Computed values

Q: What does RPBE//rev-vdW-DF2 give for the reaction Ru(tmm)(CO)3(g) + 11 O3(g) → Ru(s) + 4 CO2(g) + 3 CO(g) + 11 O2(g) + 3 H2O(g) (tmm: trimethylenemethane) (remark: this method missed its lab check, putting depositions too far uphill)?
A: The ΔEel for the reaction is -36.82 eV, the reaction free energy at 200 °C with each gas at 1 bar is -42.98 eV, the reaction free energy at 300 °C with each gas at 1 bar is -44.28 eV and the reaction free energy at 400 °C with each gas at 1 bar is -45.54 eV.

Task: estimate the r2SCAN+rVV10//rev-vdW-DF2 result for MoF6(g) + 3 CH3CH2OH(g) → Mo(s) + 3 CH3CHO(g) + 6 HF(g) (remark: this method missed its lab check, putting depositions too far uphill).
Answer: ΔEel for the reaction 4.63 eV, reaction free energy at 200 °C with each gas at 1 bar 0.70 eV, reaction free energy at 300 °C with each gas at 1 bar -0.03 eV and reaction free energy at 400 °C with each gas at 1 bar -0.76 eV

Q: What does r2SCAN+rVV10//rev-vdW-DF2 give for the reaction RhH(PF3)4(g) → Rh(s) + 4 PF3(g) + 1/2 H2(g) (remark: this method missed its lab check, putting depositions too far uphill)?
A: The ΔEel for the reaction is 2.78 eV, the reaction free energy at 200 °C with each gas at 1 bar is -0.04 eV, the reaction free energy at 300 °C with each gas at 1 bar is -0.57 eV and the reaction free energy at 400 °C with each gas at 1 bar is -1.08 eV.

Task: estimate the r2SCAN+rVV10//rev-vdW-DF2 result for the reaction IrH(PF3)4(g) + 1/4 CH3CH2I(g) → Ir(s) + 4 PF3(g) + 1/2 CH4(g) + 1/4 HI(g) (remark: this method missed its lab check, putting depositions too far uphill).
Answer: ΔEel for the reaction 2.70 eV, reaction free energy at 200 °C with each gas at 1 bar -0.16 eV, reaction free energy at 300 °C with each gas at 1 bar -0.70 eV and reaction free energy at 400 °C with each gas at 1 bar -1.24 eV